At the DFT-PBEsol level, BaLa2O4 (Fd-3m) shows an elastic stiffness constant C44 of 37.44 GPa, a Voigt-Reuss-Hill Poisson ratio ν_VRH of 0.364, a longitudinal wave velocity of the polycrystalline aggregate of 4.832 km s⁻¹, a vt (polycrystal) of 2.231 km s⁻¹ and a Debye temperature from elastic constants of 275.4 K.